Task: estimate the PBEsol result for FePdNiPt [P4/mmm] (+1.2% biaxial strain in the (001) plane).
Answer: near-Fermi-level density of states (DOS, window half-width ≈ 0.2 eV) 0.949 states/eV per atom, spin polarization ratio near the Fermi energy -57.27 %, highest spin moment of any atom 3.090 μ_B, total energy per atom referenced to zero strain 2.957 meV per atom and direction-averaged in-plane stress σip (positive for tension) 3.000 GPa

Q: What does PBEsol give for Hf4ZnSn [C2/m] (+3% biaxial strain in the (001) plane)?
A: The near-Fermi-level density of states (DOS, window half-width ≈ 0.2 eV) is 0.457 states/eV per atom, the total energy per atom referenced to zero strain is 18.68 meV per atom and the direction-averaged in-plane stress σip (positive for tension) is 5.083 GPa.

Q: What does LDA (VWN) give for CuSn3O4 [P4mm] (+1.6% biaxial strain in the (001) plane)?
A: The near-Fermi-level density of states (DOS, window half-width ≈ 0.2 eV) is 0.229 states/eV per atom.

Task: estimate the MS2 result for tetragonal Hg4SnSe5 [I4/mmm, tetragonal].
Answer: near-Fermi-level density of states (DOS, window half-width ≈ 0.2 eV) 0.290 states/eV per atom

Task: estimate the PBE result for trigonal TiSnS [P3m1, trigonal].
Answer: near-Fermi-level density of states (DOS, window half-width ≈ 0.2 eV) 0.559 states/eV per atom and ⟨vF⟩ 3.920 10⁵ m/s

Task: estimate the PBE result for cubic FeRuNi2 [Fm-3m, cubic] (remark: not the ground state; doubtful).
Answer: near-Fermi-level density of states (DOS, window half-width ≈ 0.2 eV) 1.493 states/eV per atom, ⟨vF⟩ 1.852 10⁵ m/s, spin polarization ratio near the Fermi energy -0.16 % and highest spin moment of any atom 2.732 μ_B

Q: What does rev-vdW-DF2 give for monoclinic CrNiAs2Se6 [C2, monoclinic]?
A: The near-Fermi-level density of states (DOS, window half-width ≈ 0.2 eV) is 0.280 states/eV per atom, the spin polarization ratio near the Fermi energy is -11.82 % and the highest spin moment of any atom is 2.379 μ_B.

Task: estimate the revTPSS result for Ni2Ge [P63/mmc].
Answer: near-Fermi-level density of states (DOS, window half-width ≈ 0.2 eV) 0.608 states/eV per atom

Task: estimate the PBE result for trigonal RuCoNiSi6 [P3m1, trigonal] (+3% (0001) biaxial strain, out-of-plane dimension fixed).
Answer: near-Fermi-level density of states (DOS, window half-width ≈ 0.2 eV) 0.387 states/eV per atom

Q: What does PBE+D3(BJ) give for L12 LuAl3 (remark: doubtful)?
A: The near-Fermi-level density of states (DOS, window half-width ≈ 0.2 eV) is 0.344 states/eV per atom.

Q: What does PBEsol give for Sr2RuO2S2 [I4/mmm] (+0.75% biaxial strain in the (110) plane)?
A: The near-Fermi-level density of states (DOS, window half-width ≈ 0.2 eV) is 0.533 states/eV per atom, the spin polarization ratio near the Fermi energy is -29.38 %, the highest spin moment of any atom is 1.157 μ_B, the total energy per atom referenced to zero strain is 0.998 meV per atom and the direction-averaged in-plane stress σip (positive for tension) is 1.418 GPa.

Q: What does PBE give for trigonal Co2NiCu3 [P-3m1, trigonal]?
A: The near-Fermi-level density of states (DOS, window half-width ≈ 0.2 eV) is 0.813 states/eV per atom, the spin polarization ratio near the Fermi energy is -60.68 % and the highest spin moment of any atom is 1.642 μ_B.

Q: What does PBEsol give for LaIr3Pb2 [P6/mmm]?
A: The near-Fermi-level density of states (DOS, window half-width ≈ 0.2 eV) is 0.533 states/eV per atom.

Task: estimate the LAK result for rocksalt VN [Fm-3m, cubic].
Answer: near-Fermi-level density of states (DOS, window half-width ≈ 0.2 eV) 0.827 states/eV per atom and ⟨vF⟩ 4.296 10⁵ m/s

Q: What does PBEsol give for monoclinic IrPtGeSi [P2_1/m, monoclinic] (uniaxially strained by -1.5% along [010])?
A: The near-Fermi-level density of states (DOS, window half-width ≈ 0.2 eV) is 0.151 states/eV per atom, the total energy per atom referenced to zero strain is 2.119 meV per atom and the uniaxial stress (+ tensile, − compressive) is -2.912 GPa.

Task: estimate the PBEsol result for hexagonal HfTiN2 [P-6m2, hexagonal].
Answer: near-Fermi-level density of states (DOS, window half-width ≈ 0.2 eV) 0.270 states/eV per atom, GH 156.9 GPa, Young's modulus E in the Hill approximation 396.4 GPa, C11 540.2 GPa, C12 155.3 GPa and C13 129.9 GPa